Simulation summary

formula, symmetry, theory, ρλ along the worst axis [×10⁻¹⁶ Ω m²]
Ag₄In₂Al, "Cm, No. 8", r²SCAN, 15.1
Pd₆Pt₂Sn, "C2/m, No. 12", r²SCAN, 11.7
SrCu₂Al₃, "Cmcm, No. 63", r²SCAN, 52.9
Hf₂AuC, "R-3m, No. 166", r²SCAN, 32.0
BiSb₅, "Cc, No. 9", r²SCAN+rVV10, 175
La₃CrIn₃Ge₂, "P-62m, No. 189", r²SCAN, 57.3
Y₂ZrPt₂, "P4/mbm, No. 127", r²SCAN, 22.7
PdSiTe₄, "Cmc2₁, No. 36", r²SCAN+rVV10, 100
BaAg₂Ga₂, "I4/mmm, No. 139", r²SCAN, 20.8
ordered SrGa₃.₅Al₀.₅, "P-4m2, No. 115", r²SCAN, 66.7
MgRhCuIn, "Pmmm, No. 47", r²SCAN, 13.6
Sc₃MgCu₈, "P3m1, No. 156", r²SCAN, 18.9